Formula, Symmetry, Functional, Result
monoclinic CoLi3NaTeO6, "C2, No. 5", r2SCAN+U, abs(m_spin) on Co (SOC) 2.60 μB
GdRhI, P-3m1, r2SCAN+rVV10, abs(m_spin) on Gd (SOC) 7.03 μB
UTeBr3, P2/c, r2SCAN+rVV10, abs(m_spin) on U (SOC) 1.89 μB; total ms (with SOC) 1.91 μB per formula unit
Ca2InIrO6, P21/c, r2SCAN, abs(m_spin) on Ir (SOC) 0.71 μB